First-principles data

| Compound | Symmetry | Theory | Remark | Formation enthalpy [eV/atom] |
|---|---|---|---|---|
| CdKI$_{2}$Br | P4/mmm, tetragonal | DFT (LDA) | - | -1.24 |
| Ag2FeVS4 | Amm2 | MACE-MPA-0 (machine-learned potential) | not the ground state; doubtful | -0.35 |